{"compound": "BaPtSb", "space_group": "P63/mmc", "system": "neutral Ba vacancy, Ba-rich", "method": "r2SCAN", "formation energy [eV]": 4.46}
{"compound": "lithium zirconium nitride", "space_group": "P-3m1", "system": "neutral vacant N site (Va_N), N-rich conditions", "method": "r2SCAN+D4", "formation energy [eV]": 4.60}
{"compound": "Al4Sc6N3", "space_group": "P4/mmm", "system": "neutral vacant Al site (Va_Al), Al-rich conditions", "method": "r2SCAN", "formation energy [eV]": 1.95}
{"compound": "InLi5As2Te", "space_group": "I-4m2", "system": "neutral vacant Te site (Va_Te), Te-rich conditions", "method": "r2SCAN+rVV10", "formation energy [eV]": 4.13}